When the (100) face of layered antiperovskite Na4OI2 (4.6 Å film) is calculated with DFT-PBEsol, the EA is 2.19 eV. When an isolated sheet of monoclinic ordered Sr0.5Ca0.5I2 in No. 10 (1 layer) is calculated with PBEsol+D3, the EA is 2.86 eV. We ran r2SCAN+rVV10 on an isolated sheet of trigonal B2 F2 O3 Sn1 in No. 157 (1 layer) (remark: doubtful) and found that its EA is 6.04 eV. We ran DFT-r2SCAN on the (100) face of triclinic Hg1 S2 Tl4 in No. 2 (11.6 Å film) and found that its EA is 3.11 eV.